DFT results

a regular Si-Si bond with added H and OH near the interface of SiO2 on Si(001) (model 3), 1.6 Å into the Si from interface 1 by TASK (remark: one site in one model; one charge is only metastable; a lower structure may be missing; its depth differs with its charge; the same calculation in HSE06 missed its lab check) => transition level above valence band of Si (+2/0) -0.26 eV
vacant O site near the junction of HfSiO4 with the (001) surface of Si, interface 2 (bottom Si(001) face against a-HfSiO4), d = 2.9 Å into the HfSiO4, site bonded to 3 Hf atoms by r2SCAN (remark: one site in one model; one charge is only metastable; includes a wider rearrangement of the stack; the carrier is trapped on other atoms nearby; not converged with the cell's size; a lower structure may be missing; the same calculation in HSE06 missed its lab check) => transition level above valence band of Si (+2/+1) 0.83 eV
N_Si near the HfO2/Si(001) interface, 1.8 Å beneath the top (001) surface of Si in contact with HfO2, interface 1 by HSE06 (remark: one site in one model; a metastable level; includes a wider rearrangement of the stack; this method missed its lab check) => transition level above valence band of Si (+1/0) 0.18 eV
interstitial H near the interface of Si2N2O on Si(001), 8.4 Å into the Si from interface 1, bonded to 2 Si at charge +1, bonded to 1 Si at charge -1 by r2SCAN (remark: one site in one model; a metastable level in HSE06; the same calculation in HSE06 missed its lab check) => transition level above valence band of Si (+1/0) 0.66 eV, transition level above valence band of Si (0/-1) 0.54 eV